- H2O(ads) on clean Mo(110), molecular adsorbate, areal density 0.89 nm⁻²: RPBE (remark: at best metastable, as a reacted form is lower in r2SCAN+rVV10) closest bonding distance of adsorbate O to surface Mo 2.40 Å